Simulation summary

With ωB97M-V/SMD//B3LYP-D4 with no outer waters, we obtain for the aqueous conversion of [Zn(C2H4NO2)(OH)(H2O)3] (octahedral, singlet, ligand bound by 1 amine N and 1 carboxyl O) to [Zn(C2H4NO2)(OH)(H2O)2] (trigonal bipyramidal, singlet, ligand bound by 1 amine N and 1 carboxyl O) (balanced by liquid water; ligand, in any protonation state: glycinate) (remark: not checked against measurements) a standard ΔG at 25 °C of -10.1 kJ mol⁻¹. With PBE0-D3(BJ)/SMD//B3LYP-D4 with no outer waters, we obtain for the aqueous conversion of [CoCl5(H2O)]²⁻ (octahedral, singlet) to [CoCl5(H2O)]²⁻ (octahedral, quintet) (remark: not checked against measurements; a closed shell was kept, though an open one is lower; a species may have a lower form) a standard ΔG at 25 °C of -28.2 kJ mol⁻¹. With PBE0-D3(BJ)/SMD//B3LYP-D4 with no outer waters, we obtain for the aqueous conversion of [AsCl2(OH)2]⁻ (seesaw, singlet) to [AsOCl2]⁻ (trigonal pyramidal, singlet) (balancing H2O in the liquid state) (remark: not checked against measurements) a standard ΔG at 25 °C of 14.3 kJ mol⁻¹. With PBE0-D3(BJ)/SMD//B3LYP-D4 with no outer waters, we obtain for the aqueous conversion of [Cd(C3H4N2)(H2O)5]²⁺ (octahedral, singlet, ligand bound by 1 ring N, protonated at ring N) to [Cd(C3H4N2)(H2O)6]²⁺ (pentagonal bipyramidal, singlet, ligand bound by 1 ring N, protonated at ring N) (balanced by liquid water; ligand, in any protonation state: pyrazole) (remark: not checked against measurements) a standard ΔG at 25 °C of 11.5 kJ mol⁻¹. Calculations on the aqueous conversion of [NbOF(OH)3(H2O)]⁻ (distorted octahedral, singlet) to [NbO2F(OH)]⁻ (tetrahedral, singlet) (balanced by liquid water) with r²SCAN-D4/SMD//B3LYP-D4 with no outer waters (remark: not checked against measurements) yield a standard ΔG at 25 °C of 22.8 kJ mol⁻¹. Calculations on the aqueous conversion of [Fe(C3H2O4)2(H2O)2]⁻ (octahedral, sextet, ligand bound by 4 carboxyl O) to [Fe(C3H2O4)2(H2O)]⁻ (trigonal bipyramidal, sextet, ligand bound by 4 carboxyl O) (balanced by liquid water; ligand, in any protonation state: malonate) with ωB97M-V/SMD//B3LYP-D4 with no outer waters (remark: not checked against measurements) yield a standard ΔG at 25 °C of 19.1 kJ mol⁻¹. Calculations on the aqueous conversion of C4H5O5⁻ (singlet, closed by a hydrogen bond from an acidic OH to another of its oxygens, protonated at alcohol O and carboxyl O) to C4H5O5⁻ (singlet, protonated at alcohol O and carboxyl O) (ligand, in any protonation state: L-malate) with PBE0-D3(BJ)/SMD//B3LYP-D4 with no outer waters (remark: not checked against measurements) yield a standard ΔG at 25 °C of 19.9 kJ mol⁻¹. Calculations on the aqueous conversion of [Y(HO2)(H2O)6]²⁺ (dodecahedral, singlet, ligand bound by 1 O and 1 OH, protonated at coordinated O) to [Y(HO2)(H2O)7]²⁺ (dodecahedral, singlet, ligand bound by 1 O, protonated at O) (balanced by liquid water; ligand, in any protonation state: peroxide) with ωB97M-V/SMD//B3LYP-D4 with 12 explicit outer waters and a learned potential's vibrations (remark: not checked against measurements; unsure by about 10 kJ/mol) yield a standard ΔG at 25 °C of 16.0 kJ mol⁻¹.